Computed values

We ran LAK + defect scattering theory on substitutional Rh in Ta [Im-3m, No. 229] and found that its residual resistivity per atomic percent in the dilute limit is 2.64 μΩ cm per at.%.
We ran r2SCAN + defect scattering theory on a Pt monovacancy in PtAl [P213, No. 198] (remark: not checked against measurements; only the initial slope, as a whole at.% may add far less; spin-orbit coupling would change it) and found that its residual resistivity per atomic percent in the dilute limit is 40.4 μΩ cm per at.%.